Calculated properties

trigonal ZnSiN₂ (space group P3m1), at p = 9 GPa
functional: r²SCAN0
theoretical energy gap: 3.12 eV

3C-SiC, -3% biaxial strain in (001), no Poisson relaxation
functional: PBE0@PBE
theoretical energy gap: 2.69 eV
lab value: unstrained SiC (β (cubic, 3C), F-43m): band gap 2.3 eV

rhombohedral Cs₂HF (space group R3̄m), ε_[0001] = -1.2%, uniaxial
functional: HSE06@PBE
theoretical energy gap: 4.24 eV

monoclinic SnZrPb₂O₆ (space group Cm), -1.2% (001) biaxial strain
functional: HSE06@PBE
theoretical energy gap: 3.71 eV